First-principles data

compound, case, functional, remark, result
5-fold site of α-AlF₃(011̄2), "ligand transfer F* + TiCl4 → Cl* + TiFCl3, which hands Cl to a top Al atom (originally bonded to 5 F; already with 1 Cl in place of as many F), periodic surface cell, 1.92 nm² in area", rev-vdW-DF2//r2SCAN+rVV10, not checked against measurements, "adsorption energy E_ads prior to reaction, with negative values for exothermic adsorption -1.25 eV"
hydroxylated α-cristobalite SiO₂(101) with 4.9 single silanols per nm², "reaction O-H* + SbCl3 → O-SbCl2* + HCl (first ligand exchange), slab model with a 1.63 nm² lateral cell", rev-vdW-DF2//r2SCAN+rVV10, not checked against measurements, "E_ads of the unreacted molecule (negative = bound) -0.60 eV; net reaction energy including product desorption, from separated reactants to separated products 0.27 eV; energy of the separated products relative to the separated reactants, at the best site found 0.04 eV; ΔE_rxn from the separated reactants to the adsorbed products, prior to desorption -0.05 eV; energy required to desorb the gaseous product 0.32 eV"
Si(110) with a monolayer of F (one on each outermost Si atom), "etch step (*Si)(*SiF)SiF2 + H2O(g) → (*Si)SiF2(OH) + *SiHF (H2O breaking the Si-Si chain bond; once the site has reacted with 1 F2), simulation box with 1.25 nm² in-plane area", HSE06-D3(BJ)//r2SCAN+rVV10, not checked against measurements, adsorption energy ΔE_ads of the unreacted species (more negative = more strongly bound) -0.42 eV; reaction energy ΔEr (product relative to isolated reactants) -0.70 eV; energy of reaction from isolated reactants to product at the most favorable site sampled -0.79 eV
bare m-HfO₂(1̄11) surface, "ligand transfer O* + GeF4 → O-GeF3* + F*, which hands F to a top Hf atom (originally bonded to 6 O), periodic surface cell, 1.31 nm² in area", HSE06-D3(BJ)//r2SCAN+rVV10, not checked against measurements, "adsorption energy E_ads prior to reaction, with negative values for exothermic adsorption -2.67 eV; ΔE from the separated reactants to the product -2.62 eV"
"(2×1)-reconstructed Ge(100) with SH/H-capped dimers (one of each per dimer), every SH on the same side of the row", "etch step (*Ge)2(*GeH)Ge(SH) + HCl(g) → (*Ge)2GeCl(SH) + *GeH2 (HCl breaking the Ge-Ge dimer bond), Ge site with initial Ge–S 2.26 Å and Ge–Ge 2.45/2.46/2.50 Å, 1.28 nm² cell", RPBE//r2SCAN+rVV10, not checked against measurements, "adsorption energy E_ads prior to reaction, with negative values for exothermic adsorption 0.00 eV; ΔE from the separated reactants to the product 0.41 eV"
amorphous Si₃N₄ with 4.3 × 10¹⁴ F/cm² and 4.3 × 10¹⁴ NH/cm², "etch step F2(g) → F (on a further H) + F (on a further N), with the surface's N-H parted, which frees HF (the first reaction of F2 near the Si-N back bond of (*N)3SiF), near the site: one N that starts bonded to Si at 1.74, Si at 1.77 and Si at 1.79 Å, 1.16 nm² cell", RPBE//r2SCAN+rVV10, "not checked against measurements; one patch of a glass that a learned potential made; one site of one small amorphous model; the surface is metastable, as it has a lower form", adsorption energy ΔE_ads of the unreacted species (more negative = more strongly bound) -0.01 eV
"hydroxylated α-Al2O3(0001), with 15.3 bridging OH per nm²", "reaction O-H* + Sn(tBu)(NMe2)3 → O-Sn(tBu)(NMe2)2* + HNMe2 (first ligand exchange), 1.37 nm² cell", RPBE//r2SCAN+rVV10, not checked against measurements, "binding energy of the reactant to the surface (negative if bound) 0.81 eV; E(separated products) − E(separated reactants) at the best site found 0.41 eV; energy of the adsorbed products relative to the separated reactants, prior to desorption 2.17 eV"
hydroxylated bixbyite In₂O₃(111) with 3.4 bridging OH/nm², "reaction O-SnCl3* + H2O → O-SnCl2(OH)* + HCl (co-reactant's ligand exchange; following O-H* + SnCl4 → O-SnCl3* + HCl; the grafted Sn is bonded to one O and one OH of the surface), slab model with a 1.78 nm² lateral cell", r2SCAN+rVV10, not checked against measurements, "E_ads of the unreacted molecule (negative = bound) -1.11 eV; net reaction energy including product desorption, from separated reactants to separated products 0.53 eV; ΔE_rxn from the separated reactants to the adsorbed products, prior to desorption 0.03 eV; energy required to desorb the gaseous product 0.50 eV"
clean (110) face of InSb, "reaction GaCl3(g) → GaCl2* + Cl* (dissociative adsorption; GaCl2 goes to the Sb atom and Cl to the In atom) at two bonded surface atoms (bare In and bare Sb), slab model with a 1.80 nm² lateral cell", ωB97M-V//r2SCAN+rVV10, not checked against measurements, E_ads of the unreacted molecule (negative = bound) -2.06 eV; ΔE_rxn from the separated reactants to the product -1.69 eV
clean AlN(10-10), "reaction SiH4(g) → SiH3* + H* (dissociative adsorption; SiH3 goes to the Al atom and H to the N atom) at two top atoms that face each other across a trough (bare Al and bare N), 1.23 nm² cell", r2SCAN+rVV10, not checked against measurements, E_ads of the unreacted molecule (negative = bound) -0.55 eV; ΔE_rxn from the separated reactants to the product -1.58 eV
clean InAs(110), "etch step CH3F(g) → CH3 (on 1 As) + F (on 1 In) (CH3F breaking its C-F bond), simulation box with 1.57 nm² in-plane area", HSE06-D3(BJ)//r2SCAN+rVV10, not checked against measurements, adsorption energy ΔE_ads of the unreacted species (more negative = more strongly bound) -0.40 eV; reaction energy ΔEr (product relative to isolated reactants) -1.17 eV
anatase TiO₂(001) ALD starting surface with 4.7 terminal hydroxyls (OH) per nm², "reaction O-H* + TiCp2Me2 → O-Ti(C5H5)2Me* + CH4 (first ligand exchange), slab model with a 1.28 nm² lateral cell", r2SCAN+rVV10, not checked against measurements, "E_ads of the unreacted molecule (negative = bound) -0.77 eV; net reaction energy including product desorption, from separated reactants to separated products -2.39 eV; ΔE_rxn from the separated reactants to the adsorbed products, prior to desorption -2.59 eV; energy required to desorb the gaseous product 0.20 eV"
pristine GaP(110) surface, "etch step HCl(g) → Cl (on 1 Ga) + H (on 1 P) (HCl splitting its H-Cl bond, starting over Ga and P), periodic surface cell, 1.25 nm² in area", HSE06-D3(BJ)//r2SCAN+rVV10, not checked against measurements, "adsorption energy E_ads prior to reaction, with negative values for exothermic adsorption -0.39 eV; ΔE from the separated reactants to the product -1.42 eV; ΔE of the same dissociation (separated reactants → most stable product found, not necessarily bonded as written) -1.63 eV"
(1̄11)-oriented HfF₄ surface, "ligand transfer F* + Hacac → acac* + HF, which hands acac to a top Hf atom (originally bonded to 6 F), periodic surface cell, 1.78 nm² in area", ωB97M-V//r2SCAN+rVV10, not checked against measurements, "adsorption energy E_ads prior to reaction, with negative values for exothermic adsorption -1.71 eV; reaction energy ΔE = E(separated products) − E(separated reactants) -0.95 eV; ΔE_rxn (separated reactants → adsorbed products, before desorption) -1.43 eV; E_des(product) 0.48 eV"
"hydroxylated ZrO₂ (monoclinic) (1̄11), 4.5 bridging OH/nm^2", "reaction O-H* + TaCl5 → O-TaCl4* + HCl (first ligand exchange), slab model with a 1.33 nm² lateral cell", RPBE//r2SCAN+rVV10, not checked against measurements; a more strongly bound state lies off this path, E_ads of the unreacted molecule (negative = bound) -0.91 eV
(110)-oriented ZnF₂ surface, "ligand transfer F* + B(CH3)3 → CH3* + BF(CH3)2, which hands CH3 to a top Zn atom (originally bonded to 5 F), periodic surface cell, 1.65 nm² in area", ωB97M-V//r2SCAN+rVV10, not checked against measurements, "adsorption energy E_ads prior to reaction, with negative values for exothermic adsorption -0.79 eV; reaction energy ΔE = E(separated products) − E(separated reactants) 0.64 eV; ΔE_rxn (separated reactants → adsorbed products, before desorption) -0.17 eV; E_des(product) 0.81 eV"
"fluorinated wz-ZnO(101̄0), 11.9 F nm⁻²", "ligand transfer F* + SiBr(CH3)3 → Br* + SiF(CH3)3, which hands Br to a top Zn atom (originally bonded to 4 F and 1 O), periodic surface cell, 1.34 nm² in area", rev-vdW-DF2//r2SCAN+rVV10, "not checked against measurements; the surface is metastable, as it has a lower form", "adsorption energy E_ads prior to reaction, with negative values for exothermic adsorption -0.68 eV; reaction energy ΔE = E(separated products) − E(separated reactants) -1.08 eV; ΔE_rxn (separated reactants → adsorbed products, before desorption) -1.03 eV; E_des(product) -0.05 eV"
clean GaAs(001)-c(4×4)α, "reaction Si2H6(g) → SiH3* + SiH3* (dissociative adsorption; SiH3 goes to the Ga atom and SiH3 to the As atom) at the two atoms of one dimer (bare Ga and bare As), the dimer is the middle one of its block, 1.28 nm² cell", HSE06-D3(BJ)//r2SCAN+rVV10, not checked against measurements, E_ads of the unreacted molecule (negative = bound) -0.76 eV; ΔE_rxn from the separated reactants to the product -1.15 eV